Computed values

formula, symmetry, system, method, remark, result, measured
Si₄C₃Ge, #25, -, DFT-LDA, -, V/N 11.9 Å^3/atom, -
VOsPt₂, #123, -, DFT (PBEsol), -, N(E) within ~0.2 eV of E_F 0.891 states/eV per atom; mean carrier speed at the Fermi energy 3.591 10⁵ m/s; DOS spin polarization near E_F 32.30 %; G_H 179.4 GPa; VRH Young's modulus 452.3 GPa; elastic stiffness c11 486.6 GPa, -
Na₂HgSiTe₄, #121, -, HISS, -, m_e* 0.17 mₑ, -
Y3GaSe2, Immm, -2% biaxial strain in the (001) plane, DFT (PBEsol), -, V/N 23.0 Å^3/atom, -
Mn₃HgS₂Te₂, #156, -, r2SCAN meta-GGA, not the ground state, V/N 27.7 Å^3/atom, -
Ge₂Al₃GaO₈, #1, -, DFT (PBEsol), -, static relative permittivity 9.0, -
SiO2, Cc, +1.6% biaxial strain in the (010) plane, HSE06 hybrid DFT, -, calculated E_gap 7.43 eV, unstrained SiO2 (phase not stated): band gap = 9.0 eV (indirect)
Hf₂ZrGeO₈, #82, -, SG4, -, calculated E_gap 4.28 eV, -
Lu2InSn3O6, C2/m, -2% biaxial strain in the (010) plane, HSE06 hybrid DFT, -, N(E) within ~0.4 eV of E_F 0.111 states/eV per atom; mean in-plane stress σ_∥ (positive = tensile) -4.817 GPa, -
GaBNP, #26, -, vdW-DF2, -, heat of formation -0.22 eV atom⁻¹, -
LaY4, I4/m, -, PET-OMAD-S (machine-learned potential), without LO-TO splitting, highest optical phonon frequency at Γ 121 cm^-1, -
Ag₃SiF₇, #8, "+4.5% equibiaxial strain in (100), other strain components zero", DFT (PBEsol), without LO-TO splitting, highest optical phonon frequency at Γ 673 cm^-1, -
H₄SnNCl₃, #146, pressurized to 3 GPa, r²SCAN+D3(BJ), without LO-TO splitting, highest optical phonon frequency at Γ 3421 cm^-1, -
Zn2SiO4, I-42m, -, DFT-LDA, -, elastic-constant Debye temperature T_D 400.2 K, "Zn2SiO4 (willemite, R-3): Debye temperature = 815 K (298 K, calorimetric, effective value from room-temperature heat capacity)"
Ba₂RuZnO₆, #225, -1% strain applied along the [111] axis, CHGNet 0.3.0 (machine-learned potential), not the ground state, E_strained − E_unstrained 0.513 meV per atom; axial stress under uniaxial loading (tensile positive) -1.286 GPa, -
ScPt₂Zn, #139, -1.5% strain applied along the [100] axis, DFT (PBEsol), -, lowest optical phonon frequency at Γ (imaginary shown as negative) 103.8 cm^-1, -